Simulation summary

Compound & Symmetry & Functional & Heat of formation [eV/atom] \\
\hline
La(HCO2)3 & R3m, No. 160 & DFT-r2SCAN & -1.56 \\
ScBiS2 & P1, No. 1 & r2SCAN+rVV10 & -1.43 \\
TlRbCsCl3 & P2_1/m, No. 11 & r2SCAN+rVV10 & -1.90 \\
CrFeSi & Cmmm & DFT-r2SCAN & -0.11 \\
PuPb2RbO6 & R3, No. 146 & r2SCAN+U & -1.83 \\
AlCo4Ti3 & P4/mmm, No. 123 & DFT-r2SCAN & -0.49 \\
Zn2La4O & I4/mmm, No. 139 & DFT-r2SCAN & -1.04 \\
InGe6Se8 & R-3, No. 148 & r2SCAN+rVV10 & -0.22 \\
SrAgCoF6 & P42nm & r2SCAN+U & -2.60 \\
Cs2Mn(SeO4)2·6H2O & P21/c & r2SCAN+U & -1.27 \\
Zn3Cu8Sr3 & Immm, No. 71 & DFT-r2SCAN & -0.09 \\
PtK2O2 & Immm, No. 71 & DFT-r2SCAN & -1.21 \\
FeAsP & Pmn21 & DFT-r2SCAN & -0.27 \\
defect antifluorite CoLi6O4 & - & r2SCAN+U & -1.90 \\
CuKCsBr4 & P2_1/m, No. 11 & r2SCAN+U+rVV10 & -1.35 \\
Ag2NO3Cl & Pnma, No. 62 & DFT-r2SCAN & -0.40 \\
C15H16N4O2 & P-1, No. 2 & r2SCAN+rVV10 & -0.17 \\
InCaSrN & Cmcm, No. 63 & DFT-r2SCAN & -0.77 \\
Sc3Zn9Al2 & Immm & DFT-r2SCAN & -0.34 \\
In3AgLa2 & Cm, No. 8 & DFT-r2SCAN & -0.61 \\
CuRh5La8 & I-4, No. 82 & DFT-r2SCAN & -0.64 \\
CrCoMg30O32 & P4/mmm, No. 123 & r2SCAN+U & -2.95 \\
Sn3Ca4Sr3N2 & Cmmm, No. 65 & DFT-r2SCAN & -0.88 \\
Ba2CmO4 & Pbam, No. 55 & DFT-r2SCAN & -2.95 \\